Simulation summary

According to HSE06+D3, W2MoSeS3Te2 in Cm has a ΔH_mix relative to W2MoS4Te2 (Cm) and W2MoSe4Te2 (Cm) of -7.074 meV atom⁻¹.
At the GGA-PBEsol level, Zn substituting for Ge in BaMgAgGe2 in I-4m2 (1 in 18) shows a substitution energy E_sub of 0.67 eV.
According to HSE, In substituting for Ge in Ta2V2GeSi in P4mm (1 in 4) (remark: doubtful: it includes the strain energy of another functional's geometry) has a substitution energy E_sub of 2.44 eV.
At the HSE12s level, the (110) surface plane of AgHS in Ama2, No. 40 (10.8 Å thick film) shows a calculated minimum direct energy gap of 2.732 eV.
According to GGA-PBEsol, the (001) surface plane of Ag6Pd2Mg in C2/m, No. 12 (18.0 Å thick film) (remark: doubtful) has a DOS near E_F (about ±0.2 eV) of 0.258 states/eV per atom.
At the GGA-PBEsol level, the point defect V_{Mo}[0] in MoYN3 in Ama2, No. 40 (cell size N_atoms = 30) shows a calculated largest eigenvalue gap in the neighborhood of the Fermi level of 0.625 eV and a calculated HOMO-LUMO gap of 0.129 eV.
At the vdW-DF-cx level, In7Ag in P-6m2 shows a DOS near E_F (about ±0.4 eV) of 0.444 states/eV per atom.
According to GGA-PBEsol, Ag3TeSe4 in Pmn21, No. 31 has a DOS near E_F (about ±0.4 eV) of 0.504 states/eV per atom, a polycrystalline shear modulus in the Voigt-Reuss-Hill approximation of 4.40 GPa, an E_VRH of 12.80 GPa, a Poisson's ratio (Hill) of 0.456, a polycrystalline P-wave velocity of 3.029 km s⁻¹ and an aggregate shear-wave velocity V_S of 0.863 km s⁻¹.
At the HSE12s+SOC level, the (100) surface plane of WTaO4 in Pmn21, No. 31 (5.5 Å thick film) (remark: doubtful: it includes the strain energy of another functional's geometry) shows a surface energy of 1.12 J m-2.
At the vdW-DF-C09 level, the point defect Ca_{Ta} in Ta4N5 in I4/m, No. 87 (25% Ca doping) shows a DOS near E_F (about ±0.4 eV) of 0.231 states/eV per atom.
At the WC level, a (10-11) film of Y2C (about 9 Å thick, with Sc for the outermost Y) shows a DOS near E_F (about ±0.2 eV) of 0.983 states/eV per atom.
When GaAs (cubic, F-43m) is measured, the bulk modulus is 75 GPa. According to MACE-MPA-0 (machine-learned potential), NaCl-type GaAs has a bulk modulus K of 74 GPa.